Calculated properties

| Formula | Symmetry | Case | Method | Starting DFT (r2SCAN) gap for G0W0 [eV] |
|---|---|---|---|---|
| Li₆Nb₂O₇ (lithium niobium oxide) | P1̄, #2 | - | derived from DFT (r²SCAN) | 0.43 |
| VB₂O₄ | C2/c, #15 | start: r²SCAN | DFT (r²SCAN) | 2.94 |
| AgCuGa2Se4 | I-42m | - | derived from DFT (r²SCAN) | 0.16 |
| MgVO3 | Cmcm | start: r²SCAN | DFT (r²SCAN) | 1.94 |
| ordered CuBTe₀.₅Se₁.₅ | C2, #5 | - | derived from DFT (r²SCAN) | 1.43 |
| Cs₂CdSnTe₄ (cesium cadmium tin telluride) | I4̄2m, #121 | - | derived from DFT (r²SCAN) | 1.18 |
| Ga₄SnO₈ (gallium tin oxide) | C2/m, #12 | - | derived from DFT (r²SCAN) | 2.91 |
| Ca₂ZrO₄ (calcium zirconium oxide) | Pbam, #55 | - | derived from DFT (r²SCAN) | 4.37 |